First-principles data

At the r2SCAN level, Pb$_2$Cu$_7$(AsO$_4$)$_6$ (P-1, No. 2) shows a net magnetic moment μ of 0.03 μB/atom.
At the r2SCAN level, CoCu$_2$ (Cmcm, No. 63) shows a net magnetic moment μ of 0.00 μB/atom.
According to r²SCAN+rVV10, AgPdBr$_5$ (C2/c, No. 15) has a net magnetic moment μ of 0.00 μB/atom.
According to r2SCAN, Co$_2$Al (Cmcm, No. 63) has a net magnetic moment μ of 0.95 μB/atom.
At the r²SCAN+U level, Cu2CrO4 (Fd-3m) shows a net magnetic moment μ of 0.00 μB/atom.
According to r2SCAN, AgPd(CO$_3$)$_2$ (P-1, No. 2) has a net magnetic moment μ of 0.00 μB/atom.
At the r²SCAN+U+rVV10 level, AgMnH$_2$Cl$_8$ (C2/m, No. 12) shows a net magnetic moment μ of 0.00 μB/atom.
At the r2SCAN level, RhAs$_2$O$_6$ (C2/m, No. 12) shows a net magnetic moment μ of 0.00 μB/atom.
At the r²SCAN+U level, Cs2KMoF6 (Fm-3m) shows a net magnetic moment μ of 0.30 μB/atom.
According to r2SCAN, Sc$_6$HfZr$_2$ (C2/m, No. 12) has a net magnetic moment μ of 0.33 μB/atom.
According to r²SCAN+U, Ba3Cr2MoO9 (P63/mmc) has a net magnetic moment μ of 0.00 μB/atom.
At the r2SCAN level, Ti$_2$MnCu (P4/mmm, No. 123) shows a net magnetic moment μ of 0.03 μB/atom.